Within ωB97M-V//r²SCAN+rVV10, the reaction [C2F3O2]* + Ru(tmm)(CO)3 → [C2F3O2]Ru(tmm)(CO)2* + CO (Ru(tmm)(CO)3 = tricarbonyl(trimethylenemethane)ruthenium) at a full inhibitor layer of CF3COOH (bound by CF3COOH + OH* → C2O2F3* + H2O; 3.4 per nm²), less one molecule per cell, on amorphous SiO$_{2}$ film surface with an areal OH density of 4.1/nm² (slab cell with a surface area of 1.45 nm²) (remark: not checked against measurements; an unconfirmed saddle; one patch of a glass that a learned potential made; the slab has a lower form) is found to have a transition-state level, with the zero of energy at the separated reactants of 0.94 eV and an activation barrier from the adsorbed state of 1.61 eV.